DFT results

transition-state theory on rev-vdW-DF2//r2SCAN+rVV10 gives MoO2Cl2 adsorbed on a full inhibitor layer of bis(dimethylamino)dimethylsilane (bound by SiMe2(NMe2)2 + H* → SiC4H12N* + C2H7N; 2.0 per nm²), less one molecule per cell, on amorphous TiO2 with 4.1×10¹⁴ OH/cm² (lateral cell area: 1.46 nm²) (remark: not checked against measurements; one patch of a glass that a learned potential made; with estimated vibrations) an activation energy for molecular desorption from the Arrhenius equation at 400 °C of 0.82 eV, a log10 of the rate coefficient for molecular desorption in s⁻¹ at 250 °C of 9.5, a log10 of the rate coefficient for molecular desorption in s⁻¹ at 400 °C of 11.2 and a log10 of the rate coefficient for molecular desorption in s⁻¹ at 550 °C of 12.3.